First-principles data

crystal & system & functional & remark & result \\
\hline
intact In–O bond close to the interface between amorphous SiO₂ and the amorphous InGaZnO₄ beneath it (model 2) & 0.4 Å into the amorphous SiO2 from interface 1, total charge 0, reaction: In-O + H2O → In-OH + H-O & DFT-r2SCAN & one path at one site in one model; the bonds that change differ from those named; an end point may not be fully relaxed; the start differs between HSE06 and r2SCAN; not checked against measurements & energy of the initial state relative to the neutral site alone and H2O in the gas 0.26 eV \\
missing O atom near the interface of SiO₂ with 4H-SiC(112̄0) & 0.0 Å into the amorphous SiO2 from interface 1, total charge 0, reaction: Si-Si + H2O → Si-OH + H-Si & RPBE & one path at one site in one model; an end point may not be fully relaxed; may include a change elsewhere in the stack; not checked against measurements & energy of the initial state relative to the neutral site alone and H2O in the gas 1.06 eV; energy of the transition state relative to the neutral site alone and H2O in the gas 2.28 eV; energy of the final state relative to the neutral site alone and H2O in the gas 0.89 eV \\